Simulation summary

crystal & space group & system & functional & remark & result \\
\hline
ScRh$_2$CoB & P4/mmm & manganese substituting for rhodium, 1 in 12 & BEEF-vdW & doubtful: it includes the strain energy of another functional's geometry & substitution energy 1.01 eV \\
Ba5Ga2Bi5 & C2/m & (110) surface, 13.4 Å film & PET-OMAD-S (machine-learned potential) & - & specific surface energy 0.47 J/m2 \\
MgGeF$_4$ & P1 & 2D slab, 1 layer & HSE06 & doubtful: it includes the strain energy of another functional's geometry & formation enthalpy -2.86 eV per atom \\
Cu$_2$ZrTe$_3$ & C2/m & bismuth substituting for tellurium (next to 2 Cu and 2 Zr), 1 in 12 & r2SCAN & - & substitution energy 1.77 eV \\
Zr5AgIn3 & P63/mcm & - & HSE06 & - & electronic density of states near the Fermi level (within about 0.4 eV) 0.681 states/eV per atom \\
Ge5Si11 & Cm & Pb substituting for Si (site 11 of 11), 1 in 22 & PBEsol & - & substitution energy 1.34 eV \\
MoPt$_5$ & P-62m & neutral platinum vacancy (next to 2 Mo and 10 Pt), 36-atom cell, Pt-rich & HSE06 & doubtful: it includes the strain energy of another functional's geometry & energy of formation 1.14 eV \\
AgCu$_2$ & Cm & neutral copper antisite on the silver site (site 1 of 3), 36-atom cell, Cu-rich & LDA & doubtful: it includes the strain energy of another functional's geometry & energy of formation 0.60 eV \\